First-principles data

* monoclinic (P21/c) HfO2 with Ba on 6.25% of the cation sites and compensating vacancies on 3.12% of the O sites, clamped to the polar phase's (001) plane at +2% biaxial strain, in its own lowest orientation, one quasi-random Hf30Ba2O62 cell: HSE06 on r2SCAN+rVV10 geometries (remark: not checked against measurements; the monoclinic phase is strongly distorted) shift of the highest occupied level from its position in the polar Pca2_1 film, using anion alignment -0.04 eV, conduction band minimum relative to that of the polar Pca21 film (aligned at the anions) -0.17 eV
* tetragonal (P42/nmc) phase of Hf₀.₅Zr₀.₅O₂ doped with Sr on 3.12% of cation sites, with 1.56% of the O sites vacant for charge compensation, epitaxial constraint: polar phase (111), biaxial strain -2%, orientation of lowest energy for this phase, 1 SQS, Zr₁₆Hf₁₅SrO₆₃: HSE06 on r2SCAN+rVV10 geometries (remark: not checked against measurements; the tetragonal cell is distorted, and is tetragonal only on average) shift of the highest occupied level from its position in the polar Pca2_1 film, using anion alignment 0.03 eV, conduction band minimum relative to that of the polar Pca21 film (aligned at the anions) 0.29 eV